| formula | symmetry | method | result |
|---|---|---|---|
| MgScCu | Cmcm | DFT (PBEsol) | density of states within about 0.2 eV of the Fermi energy 0.743 states/eV per atom; modulus of rigidity (Hill average) 26.63 GPa; aggregate Young's modulus Y (VRH) 71.31 GPa; isotropically averaged Drude plasma energy 4.563 eV; bare in-plane plasma frequency ωp,ab 4.217 eV; Drude plasma frequency for light polarized along c 5.186 eV |
| GaPSSe3 | P1 | AM05 | formation energy from the elements -0.31 eV per atom |